DFT results

According to r2SCAN+rVV10 on rescaled rev-vdW-DF2 geometries, a layer of atomic H on the Al-terminated γ-TiAl(110) surface (indices of the four-atom cell, 10.2 H atoms/nm²) (remark: the same calculation in rev-vdW-DF2 missed its lab check on pure metals; the slab may have a lower magnetic state) has a mean adsorption energy per H atom (H taken from gaseous ½ H2, negative if exothermic) of -0.44 eV.
At the BEEF-vdW on rescaled rev-vdW-DF2 geometries level, a layer of atomic H on the ferromagnetic Ni(111) surface (10.5 H atoms/nm²) (remark: the same calculation in rev-vdW-DF2 missed its lab check on pure metals) shows a mean adsorption energy per H atom (H taken from gaseous ½ H2, negative if exothermic) of -0.34 eV.
According to r2SCAN+rVV10 on rescaled rev-vdW-DF2 geometries, the H-covered Cu(100) surface (15.4 H atoms per nm²) (remark: the same calculation in rev-vdW-DF2 missed its lab check on pure metals) has a mean adsorption energy per H atom (H taken from gaseous ½ H2, negative if exothermic) of -0.15 eV.
At the BEEF-vdW on rescaled rev-vdW-DF2 geometries level, a layer of atomic H on the Ru(10-10) surface (14.4 H atoms/nm²) (remark: the same calculation in rev-vdW-DF2 missed its lab check on pure metals) shows a mean adsorption energy per H atom (H taken from gaseous ½ H2, negative if exothermic) of -0.34 eV.
At the BEEF-vdW on rescaled rev-vdW-DF2 geometries level, the Si/Ti-terminated TiSi(210) surface covered by a layer of H atoms (axes b < c < a, 10.3 H atoms/nm²) (remark: the same calculation in rev-vdW-DF2 missed its lab check on pure metals) shows a mean adsorption energy per H atom (H taken from gaseous ½ H2, negative if exothermic) of 0.03 eV.